Calculated properties

The (010) surface of Ga$_{3}$P$_{2}$As (Imm2) (11.7 Å film) was studied in PBEsol, where its surface energy per unit area equals 0.87 J m⁻².
The (11-20) surface of Pb$_{2}$SSe (R-3m) (6.5 Å film) was studied in PBE, where its surface energy per unit area equals 0.52 J m⁻².
The (110) surface of TiRu$_{2}$Al (P4/mmm) (8.5 Å film) was studied in r2SCAN, where its surface energy per unit area equals 2.59 J m⁻².
Within PBE, the (100) surface of indium monobismuthide (InBi) (P4/nmm) (12.2 Å film) (remark: doubtful: it includes the strain energy of another functional's geometry) is found to have a surface energy per unit area of 0.39 J m⁻².
The (11-20) surface of Cu$_{2}$GaAl$_{2}$ (P3m1) (8.2 Å film) was studied in PBEsol, where its surface energy per unit area equals 1.02 J m⁻².
Within PBE+D3(BJ), the (001) surface of GeSiO$_{4}$ (P2$_{1}$) (14.1 Å film) (remark: doubtful: it includes the strain energy of another functional's geometry) is found to have a surface energy per unit area of 1.59 J m⁻².
The (110) surface of Si$_{3}$Ge$_{2}$C$_{3}$ (Fmm2) (11.9 Å film) was studied in PET-OMAD-S (machine-learned potential), where its surface energy per unit area equals 1.68 J m⁻².
Within MACE-MPA-0+D3(BJ) (machine-learned potential), the (010) surface of CdZnO$_{2}$ (Cm) (3.4 Å film) is found to have a surface energy per unit area of 0.86 J m⁻².
The (010) surface of FeB-type lanthanum monosilicide (10.0 Å film) was studied in PBE, where its surface energy per unit area equals 0.86 J m⁻².
The (11-20) surface of In$_{5}$PAs$_{4}$ (R3m) (4.3 Å film) was studied in r2SCAN, where its surface energy per unit area equals 0.48 J m⁻².
Within PBEsol, the (11-20) surface of Li4MgHg2Ge (R3m) (11.4 Å film) is found to have a surface energy per unit area of 0.71 J m⁻².
The (001) surface of rock-salt scandium(III) nitride (13.4 Å film) was studied in r2SCAN, where its surface energy per unit area equals 1.36 J m⁻².
The (010) surface of In$_{4}$GaPAs$_{4}$ (Imm2) (8.4 Å film) was studied in PBE (remark: doubtful: it includes the strain energy of another functional's geometry), where its surface energy per unit area equals 0.47 J m⁻².
The (11-20) surface of InAl$_{4}$Sb$_{5}$ (R3m) (6.7 Å film) was studied in r2SCAN (remark: doubtful: it includes the strain energy of another functional's geometry), where its surface energy per unit area equals 0.61 J m⁻².
The (11-20) surface of GaAl$_{3}$As$_{4}$ (P-3m1) (9.3 Å film) was studied in r2SCAN (remark: doubtful: it includes the strain energy of another functional's geometry), where its surface energy per unit area equals 0.47 J m⁻².
Within PBE, the (001) surface of HfSn (P2$_{1}$3) (5.6 Å film) (remark: doubtful: it includes the strain energy of another functional's geometry) is found to have a surface energy per unit area of 1.07 J m⁻².
Within SevenNet-l3i5 (machine-learned potential), the (11-20) surface of InGaAs$_{2}$ (P3m1) (4.2 Å film) is found to have a surface energy per unit area of 0.37 J m⁻².
Within PET-OMat-S (machine-learned potential), the (11-20) surface of delafossite PtCoO$_{2}$ (5.6 Å film) is found to have a surface energy per unit area of 1.44 J m⁻².
The (110) surface of Ti (Fm-3m) (11.5 Å film) was studied in PBEsol, where its surface energy per unit area equals 2.07 J m⁻². In the lab, Ti (phase not stated) shows a mean surface energy of 1.7 J/m² (high temperature, printed temperature unit doubtful).
Within PBEsol, the (11-20) surface of Si$_{2}$CGe (P3m1) (8.6 Å film) is found to have a surface energy per unit area of 0.39 J m⁻².
Within PBE, the (11-20) surface of MgIn$_{2}$N$_{2}$ (R-3m) (5.0 Å film) is found to have a surface energy per unit area of 1.14 J m⁻².
The (0001) surface of alpha-quartz germanium(IV) oxide (7.6 Å film) was studied in PBE+D3(BJ) (remark: doubtful: it includes the strain energy of another functional's geometry), where its surface energy per unit area equals 1.04 J m⁻².
The (10-10) surface of HfN (P63/mmc) (8.1 Å film) was studied in WC (remark: doubtful: it includes the strain energy of another functional's geometry), where its surface energy per unit area equals 2.36 J m⁻².
Within PET-OMAD-S (machine-learned potential), the (11-20) surface of Si5CGe4 (R3m) (5.6 Å film) is found to have a surface energy per unit area of 0.87 J m⁻².
Within PET-OMat-S+D3(BJ) (machine-learned potential), the (010) surface of CdZnSe$_{2}$ (Pmc2$_{1}$) (7.2 Å film) is found to have a surface energy per unit area of 0.44 J m⁻².
The (110) surface of CsRbPtCl6 (F-43m) (7.4 Å film) was studied in PBE, where its surface energy per unit area equals 0.09 J m⁻².
The (110) surface of body-centered cubic elemental tantalum (9.3 Å film) was studied in PBE (remark: doubtful: it includes the strain energy of another functional's geometry), where its surface energy per unit area equals 2.34 J m⁻². Experimentally, Ta (bcc, Im-3m) has a mean surface energy of 2.8 J/m².
Within PBEsol, the (010) surface of CoNiGeSi (Pmc21) (11.8 Å film) (remark: doubtful: it includes the strain energy of another functional's geometry) is found to have a surface energy per unit area of 2.17 J m⁻².
Within PBE, the (10-10) surface of ScInN$_{2}$ (R-3m) (4.7 Å film) is found to have a surface energy per unit area of 2.35 J m⁻².
Within PET-OMat-S (machine-learned potential), the (100) surface of LaTiSi$_{2}$ (Pmn2$_{1}$) (9.3 Å film) is found to have a surface energy per unit area of 1.00 J m⁻².
Within revPBE, the (010) surface of IrPtGeSi (P21/m) (7.2 Å film) (remark: doubtful: it includes the strain energy of another functional's geometry) is found to have a surface energy per unit area of 1.65 J m⁻².
The (001) surface of MnGa (P2$_{1}$3) (7.1 Å film) was studied in PET-OMat-S (machine-learned potential), where its surface energy per unit area equals 1.16 J m⁻².